Calculated properties

Formula	System	Theory	Remark	Reaction energy (from the separated reactants to the separated products) [eV]
amorphous HfO2 with 6.7 OH per nm²	reaction O-H* + Y(MeCp)3 → O-Y(MeCp)2* + MeCpH (Y(MeCp)3 = tris(methylcyclopentadienyl)yttrium) at a full inhibitor layer of butanethiol (bound by BuSH + OH* → C4H9S* + H2O; 3.3 per nm²), less one molecule per cell,, 1.19 nm² cell	optB88-vdW//r²SCAN+rVV10	not checked against measurements; one patch of a glass that a learned potential made; the separated products may be too high	-0.47